When Pb at the Ta position in Ta₂Co (I4/mcm) (6.25% Pb) is calculated with DFT (PBEsol), the electronic density of states near the Fermi level (within about 0.4 eV) is 0.940 states/eV per atom.
We ran PET-OMat-S (machine-learned potential) on Ta₈Rh (I4/mmm) and found that its cell volume per atom is 17.7 Å^3/atom.